First-principles data

r2SCAN gives WPd₂Au [R3̄m] a mean density of states in a window of roughly ±0.2 eV centred on E_F of 0.773 states/eV per atom and a Fermi velocity averaged over the Fermi surface of 4.903 10⁵ m/s.

LDA predicts that HfAl3C2N2 [C2/m] has a mean density of states in a window of roughly ±0.2 eV centred on E_F of 0.273 states/eV per atom.

LDA predicts that HfVRuNi [P4mm] has a mean density of states in a window of roughly ±0.2 eV centred on E_F of 1.093 states/eV per atom and a Fermi velocity averaged over the Fermi surface of 2.249 10⁵ m/s.

r2SCAN gives ZrIrAl [P6̄2m] a mean density of states in a window of roughly ±0.2 eV centred on E_F of 0.542 states/eV per atom.

HSE03 predicts that CdAuSb [P6₃mc] has a mean density of states in a window of roughly ±0.2 eV centred on E_F of 0.305 states/eV per atom.

r2SCAN gives ZrCo₃Ge₂Si₂ [Pm] a mean density of states in a window of roughly ±0.2 eV centred on E_F of 0.607 states/eV per atom.

AM05 predicts that Ti₃Mo₂C₂N₃ [R3m] (at p = 8 GPa) has a mean density of states in a window of roughly ±0.2 eV centred on E_F of 0.427 states/eV per atom.

BEEF-vdW predicts that Ba₂PtNi₃ [R3̄m] (-1% uniaxial strain parallel to [0001]) has a mean density of states in a window of roughly ±0.2 eV centred on E_F of 0.443 states/eV per atom.

HSEsol gives Sr₂Cu₂Al [R3̄m] ((0001)-plane biaxial strain: +1.2%) a mean density of states in a window of roughly ±0.2 eV centred on E_F of 0.515 states/eV per atom.

SCAN gives ZrTiTa2N4 [Pmm2] (+2% biaxial strain in the (001) plane) a mean density of states in a window of roughly ±0.2 eV centred on E_F of 0.337 states/eV per atom, a strain-induced change in total energy of 17.00 meV atom⁻¹ and a mean in-plane stress (negative in compression) of 12.66 GPa.

HSE06 gives SnGe₂C [P3m1] a mean density of states in a window of roughly ±0.2 eV centred on E_F of 0.194 states/eV per atom.

LDA gives ZrNb2Ti3Ge2Si [Amm2] (+2.4% biaxial strain in the (010) plane, other dimensions held) a mean density of states in a window of roughly ±0.2 eV centred on E_F of 0.380 states/eV per atom.

HSE06+D3(BJ) predicts that TaPt₂S₃Se₃ [Cm] ((100)-plane biaxial strain: +3.6%) has a mean density of states in a window of roughly ±0.2 eV centred on E_F of 0.299 states/eV per atom.

r²SCAN+SOC gives Ca₃MgGe₆ [Pm] a mean density of states in a window of roughly ±0.2 eV centred on E_F of 0.152 states/eV per atom.

optB88-vdW predicts that Pd₃In₂Sn₃ [R3̄m] has a mean density of states in a window of roughly ±0.2 eV centred on E_F of 0.373 states/eV per atom.

optB88-vdW predicts that ScZrP2 [R-3m] has a mean density of states in a window of roughly ±0.2 eV centred on E_F of 0.403 states/eV per atom and a Fermi velocity averaged over the Fermi surface of 5.943 10⁵ m/s.

MS-PBEl gives HfRu5Al4 [P4/mmm] (at 5 GPa) a mean density of states in a window of roughly ±0.2 eV centred on E_F of 0.738 states/eV per atom.

HSE06 gives GaAs (gallium arsenide) [P6₃/mmc] a mean density of states in a window of roughly ±0.2 eV centred on E_F of 0.308 states/eV per atom and a Fermi velocity averaged over the Fermi surface of 10.16 10⁵ m/s.

PBEsol gives Nb2Co3Cu [R-3m] a mean density of states in a window of roughly ±0.2 eV centred on E_F of 1.359 states/eV per atom, a G_H of 110.2 GPa, a Young's modulus E in the Hill approximation of 287.2 GPa, a second-order elastic constant C11 of 412.5 GPa, a second-order elastic constant C12 of 157.7 GPa and a second-order elastic constant C13 of 157.5 GPa.

LDA gives Zr₂CoSi₂ [Immm] a mean density of states in a window of roughly ±0.2 eV centred on E_F of 0.620 states/eV per atom.

WC predicts that ThPb [Pm3̄m] has a mean density of states in a window of roughly ±0.2 eV centred on E_F of 1.757 states/eV per atom.

LDA predicts that U2BiN2 [I4/mmm] (+2.4% biaxial strain in the (001) plane) has a mean density of states in a window of roughly ±0.2 eV centred on E_F of 1.988 states/eV per atom, a spin polarisation in the vicinity of the Fermi level of 97.35 % and a largest single-site spin moment (m_max) of 1.203 μB.

r2SCAN predicts that Zr₃NbC₂N₂ [R3̄m] has a mean density of states in a window of roughly ±0.2 eV centred on E_F of 0.299 states/eV per atom.

v2-sregTM gives Mo₅Pd [P4/mmm] a mean density of states in a window of roughly ±0.2 eV centred on E_F of 1.056 states/eV per atom.

LDA predicts that Ru₂Al₃ [I4/mmm] (+0.75% uniaxial strain parallel to [100]) (remark: doubtful: the average over energy may be far from the value at the Fermi level itself, and can even change the other way) has a mean density of states in a window of roughly ±0.2 eV centred on E_F of 0.260 states/eV per atom.

HSE06 predicts that Co₄PdNi [Cm] has a mean density of states in a window of roughly ±0.2 eV centred on E_F of 0.332 states/eV per atom, a spin polarisation in the vicinity of the Fermi level of -36.92 % and a largest single-site spin moment (m_max) of 2.175 μB.

r2SCAN predicts that IrPd8 [I4/mmm] (on the lattice of IrFe8) (remark: doubtful: it relaxed to a cell whose proportions differ from the given one's by over 8%) has a mean density of states in a window of roughly ±0.2 eV centred on E_F of 1.387 states/eV per atom.

OFR2 gives Ru₂IrCo₃Ni₂ [Pmmm] ((001)-plane biaxial strain: -0.75%) a mean density of states in a window of roughly ±0.2 eV centred on E_F of 1.078 states/eV per atom, a spin polarisation in the vicinity of the Fermi level of -6.31 % and a largest single-site spin moment (m_max) of 1.669 μB.

WC predicts that Mn₂AgAl₃ [P4/mmm] has a mean density of states in a window of roughly ±0.2 eV centred on E_F of 0.498 states/eV per atom, a spin polarisation in the vicinity of the Fermi level of -28.73 %, a largest single-site spin moment (m_max) of 2.026 μB, a magnetocrystalline anisotropy energy (positive for an easy axis) of 0.100 meV atom⁻¹, an E_MCA/V (easy axis positive) of 1.163 MJ/m³ and a M_orb for the most magnetic atomic species of 0.042 μB.

r2SCAN predicts that Ti₃TaC₂N₂ [R3̄m] (+2.25% biaxial strain parallel to (101̄0), zero out-of-plane strain) has a mean density of states in a window of roughly ±0.2 eV centred on E_F of 0.359 states/eV per atom.

r2SCAN predicts that Ta₇V [Pmmm] ((100)-plane biaxial strain: -0.8%) has a mean density of states in a window of roughly ±0.2 eV centred on E_F of 1.345 states/eV per atom, a strain-induced change in total energy of 1.733 meV atom⁻¹ and a mean in-plane stress (negative in compression) of -1.874 GPa.

rMGGAC predicts that La₂PdAs₂ [P6₃/mmc] has a mean density of states in a window of roughly ±0.2 eV centred on E_F of 0.198 states/eV per atom.